Compound & Functional & Remark & Thermodynamic energy threshold E$_{thr}$ at 0 K [eV] \\
\hline
gas-phase dissociative electron attachment e⁻ + GaMe(iPr) → Ga(iPr) + CH3⁻ & B2GP-PLYP-D3(BJ)//ωB97X-D3(BJ) & not checked against measurements & 1.46 \\
dissociative electron ionisation of an isolated Mo(SiH$_{3}$)F$_{5}$ molecule giving neutral Mo(SiH$_{3}$)F$_{4}$, F⁺ and 2 outgoing electrons & ωB97M-V//ωB97X-D3(BJ) & not checked against measurements & 20.91 \\
the gas-phase dissociative ionization e⁻ + Mo(O)Me → MoMe + O⁺ + 2 e⁻ & CCSD(T)//ωB97X-D3(BJ) & not checked against measurements; some of this molecule's thresholds have a large triples correction & 19.66 \\
the gas-phase dissociative ionization e⁻ + AlEt2 → AlEt + C2H5⁺ + 2 e⁻ & ωB97M-V//ωB97X-D3(BJ) & not checked against measurements & 9.54 \\
gas-phase dissociative electron attachment e⁻ + SiH2(vinyl) → SiH(vinyl)⁻ + H & B2GP-PLYP-D3(BJ)//ωB97X-D3(BJ) & not checked against measurements & 1.88 \\
gas-phase dissociative electron attachment e⁻ + RhCp(CO)(SMe2) → RhCp(CO)⁻ + Me2S & B2GP-PLYP-D3(BJ)//ωB97X-D3(BJ) & not checked against measurements & 0.34 \\
gas-phase ion-pair formation e⁻ + SnCl3(NHMe) → SnCl2(NHMe)⁺ + Cl⁻ + e⁻ & B2GP-PLYP-D3(BJ)//ωB97X-D3(BJ) & not checked against measurements & 7.81 \\
dipolar dissociation (DD) channel e⁻ + WO$_{2}$I$_{2}$ → I⁻ + [WO$_{2}$I]⁺ + e⁻ (gas phase) & B2GP-PLYP-D3(BJ)//ωB97X-D3(BJ) & not checked against measurements & 9.44 \\
the gas-phase dissociative ionization e⁻ + InCl(AsH3) → InCl + AsH3⁺ + 2 e⁻ & PBE0-D3(BJ)//ωB97X-D3(BJ) & not checked against measurements & 9.88 \\
the gas-phase dissociative electron attachment e⁻ + ClNO → NCl + O⁻ & ωB97M-V//ωB97X-D3(BJ) & not checked against measurements & 3.80 \\
dissociative electron ionisation of an isolated CoOBr molecule giving neutral CoO, Br⁺ and 2 outgoing electrons & PBE0-D3(BJ)//ωB97X-D3(BJ) & not checked against measurements & 15.32 \\
gas-phase ion-pair formation e⁻ + GeH2(CF3) → GeH2⁺ (as loosely held pieces) + CF3⁻ + e⁻ & B2GP-PLYP-D3(BJ)//ωB97X-D3(BJ) & not checked against measurements & 9.17 \\